According to transition-state theory on rev-vdW-DF2//r²SCAN+rVV10, the reaction hexyne → C6H9* + H* (by C-H scission, on the surface's metal atoms; hexyne = 3-hexyne) on bare TiN(100) slab (supercell area 1.16 nm², p_gas = 10 Pa) (remark: this method missed its lab check on sticking probabilities; assumes that the H is carried off) has a lg(r_net / s⁻¹) per site, competing pathways excluded, T = 150 °C of -4.1, a lg(r_net / s⁻¹) per site, competing pathways excluded, T = 250 °C of -3.4, a lg(r_net / s⁻¹) per site, competing pathways excluded, T = 350 °C of -2.8 and a lg(r_net / s⁻¹) per site, competing pathways excluded, T = 450 °C of -2.4.